Al3Ni2 [P-3m1, No. 164], random distribution of Ni on the Al sublattice, 3.0 per 100 lattice sites, or 5% of the Al sites by DFT-PBEsol => typical spacing from one nickel atom to the closest other nickel atom 2.67 Å, typical separation of Ni from its nearest Al neighbour 2.40 Å, typical spacing from one aluminum atom to the closest other aluminum atom 2.71 Å